formula & system & method & remark & piezoelectric strain constant d$_{33}$ [pm/V] & piezoelectric strain constant d$_{31}$ [pm/V] & piezoelectric strain constant d$_{15}$ [pm/V] & effective piezoelectric coefficient d33,f of a clamped film along c [pm/V] \\
\hline
As-doped wurtzite Al$_{0.75}$Sc$_{0.25}$N (2.08% anion substitution) & stress-free, one quasi-random Al36Sc12N47As cell, single domain & HSE06 hybrid DFT & the same calculation in r2SCAN+rVV10 missed its lab check & 13.6 & -5.0 & -2.4 & 8.66 \\